Computed values

amorphous SiO2 with 4.1 OH per 100 Å² of surface, reaction O-H* + Ru(EtCp)(dmpd) → O-Ru(EtCp)* + Hdmpd (Ru(EtCp)(dmpd) = (2,4-dimethylpentadienyl)(ethylcyclopentadienyl)ruthenium) at a full inhibitor layer of butylphosphonic acid (bound by BuPO3H2 + OH* → PC4H10O3* + H2O; 3.4 per nm²), less one molecule per cell,, 1.45 nm² cell, gas at 10 Pa
functional: transition-state theory on r²SCAN+rVV10
remark: not checked against measurements; an unconfirmed saddle; one patch of a glass that a learned potential made; the slab has a lower form; with estimated vibrations
log10 of the net rate per site in s⁻¹, ignoring competing reactions (150 °C): -11.8
log10 of the net rate per site in s⁻¹, ignoring competing reactions (250 °C): -9.9
log10 of the net rate per site in s⁻¹, ignoring competing reactions (350 °C): -8.5